First-principles data

slab model of the orthorhombic Pca21 Hf0.5Zr0.5O2 (101) surface (free-standing, 4 cation layers), polar c axis, layer-by-layer Hf/Zr ordering, no adsorbates | r2SCAN+rVV10 (remark: not checked against measurements) | parent bulk phase energy with the monoclinic (P21/c) bulk set to zero: 38.7 meV per cation | electron potential energy in vacuum outside the positive polar surface minus that outside the negative one: -0.95 eV
slab model of the orthorhombic Pca21 ZrO2 (001) surface (free-standing, 2 cation layers), polar c axis, 1×2 supercell, 1 O²⁻ added to the positive surface and as many removed from the negative surface per 53 Å² cell, surfaces labeled by the as-cut polarization | r2SCAN on r2SCAN+rVV10 geometries (remark: not checked against measurements) | parent bulk phase energy with the monoclinic (P21/c) bulk set to zero: 50.0 meV per cation
a free-standing (100) film of 3 cation layers cut from antipolar orthorhombic (Pbca) HfO2, indexed on a 10.0 × 5.2 × 5.0 Å cell, bare | HSE06 on r2SCAN+rVV10 geometries (remark: not checked against measurements) | parent bulk phase energy with the monoclinic (P21/c) bulk set to zero: 57.8 meV per cation